First-principles data

La2Hf2O7 pyrochlore by r²SCAN => formation energy from the elements -3.8 eV/atom
wurtzite (2H) BP layer 20 µm thick with a dopant density of 2 × 10^15 cm^-3 by Band-to-band tunnelling model with HSE06 gap and PBE momentum matrix elements (remark: an upper limit) => log10(J_tunnel) at VBR -20 A/cm²
Br–Ge2–CH₃ slab at −2.5% strain and an electron doping level of 1.2×10¹³ cm⁻² by Quantum ESPRESSO (PBE, charged gate) => Stark shift of the band gap 8 meV, V_gate 1.00 V, capacitance-equivalent thickness (CET) 1.36 nm
tetragonal KNaLaNbO5 (P4/nmm) by r²SCAN => ρ 4.47 g cm⁻³, E_hull (compound itself excluded from the hull) -23 meV atom⁻¹, E_coh 5.87 eV/atom
tetragonal ThV2Ge2C (P4/mmm) by GGA-PBE => max. atomic moment 0.28 Bohr magnetons, spontaneous magnetization 0.00 T, abs(P(EF)) 0.0 %, energy of the lowest non-ferromagnetic order relative to the ferromagnetic state -2 meV per magnetic atom
monoclinic EuO(OH) by r²SCAN (remark: the magnetic order is undecided) => net magnetic moment μ 1.5 μB per atom
tetragonal Zr2Pt2GaSb (I-42d) by r²SCAN => net magnetic moment μ 0.0 μB per atom
tetragonal Pt5TlP (001) surface (P4/mmm) by RPBE => ΔE_H (RPBE) -0.38 eV
orthorhombic Ag2CrO4 by r2SCAN+U => net magnetic moment μ 0.0 μB per atom
orthorhombic BaSnS3 (Pnma) by r2SCAN+rVV10 => atomic volume 24 Å³ per atom
CrB-type CaSi (Cmcm) by r²SCAN => calculated E_gap 0.0 eV
L10 FeNi (P4/mmm) by r²SCAN => net magnetic moment μ 1.8 μB per atom; vs expt.: Fe0.5Ni0.5 (alloy, Fm-3m): saturation moment per atom = 1.56 μB (single crystal, 300 K, disordered, volume magnetization)
LiBaIr (P4/nmm), (101) surface by r2SCAN+rVV10 => work function Φ 2.7 eV
hexagonal CsMgCl3 (11-20) surface (P6_3/mmc) by r2SCAN+rVV10 => E_surf 0.3 J m⁻²
monoclinic Pb2TeO5 (C2/c) by r²SCAN => formation energy from the elements -1.3 eV/atom
orthorhombic HfSi2 (100) surface (Fddd) by r²SCAN => work function Φ 4.0 eV; vs expt.: HfSi2 (Cmcm): work function = 4.51 eV (298 K)